First-principles data

r²SCAN predicts that a (11-20) slab of As1 Pd2 Te1 (roughly 8 angstroms thick) has a work function of 4.89 eV. PBEsol predicts that the (110) surface of tetragonal ordered Mg0.5Zn0.5Zr2 (space group P4/mmm, no. 123) (6.6 Å thick film) has a work function of 3.77 eV. PBEsol predicts that the (100) surface of tetragonal Cu2 Ni1 Rh1 (space group I-4m2, no. 119) (7.3 Å thick film) has a work function of 4.98 eV. PBEsol predicts that the (110) surface of tetragonal Cr1 Ta4 W1 (space group P4/mmm, no. 123) (6.7 Å thick film) has a work function of 4.76 eV. PBEsol gives the (11-20) surface of rhombohedral Ag1 Mg1 Pd1 Sr1 (space group R3m, no. 160) (11.5 Å thick film) a work function of 3.41 eV. LDA gives the (110) surface of MgScCuZn (space group F-43m) (9.0 Å film) a work function of 3.92 eV. PBEsol predicts that the (101) surface of tetragonal Al2 Cu4 Y1 (space group I4/mmm, no. 139) (11.9 Å thick film) has a work function of 4.73 eV. PBEsol predicts that the (10-10) surface of HfTiSi (space group P-62m) (6.0 Å film) has a work function of 3.97 eV. r²SCAN predicts that the (110) surface of tetragonal Au1 Nb1 Rh1 (space group I4mm, no. 107) (11.9 Å thick film) has a work function of 4.86 eV. HSE06 predicts that the (010) surface of monoclinic Al1 Co2 Ni1 Pt2 (space group C2/m, no. 12) (7.4 Å thick film) has a work function of 4.62 eV. AM05 predicts that the (111) surface of L12 CrPt3 (space group Pm-3m, no. 221) (8.9 Å thick film) has a work function of 5.32 eV. r2SCAN+SOC predicts that the (11-20) surface of La2AgSi3 (space group P-6m2) (4.2 Å film) has a work function of 3.35 eV. SCAN+rVV10 predicts that a (001) slab of Fe4 Zn3 (thickness ≈ 10 Å, indexed as {100} in the underlying cubic cell, Hg substituted for the outermost Zn) has a work function of 4.58 eV. HSE06 gives a (0001) slab of rhodium metal (Rh) (around 13 angstroms thick, outermost rhodium swapped out for ruthenium) a work function of 5.17 eV. r²SCAN gives the (110) surface of tetragonal Pd1 Rh3 (space group P4/mmm, no. 123) (3.8 Å thick film) a work function of 5.12 eV. rev-vdW-DF2 gives the (110) surface of cubic Au1 Cu1 (space group Pm-3m, no. 221) (10.8 Å thick film) a work function of 5.26 eV.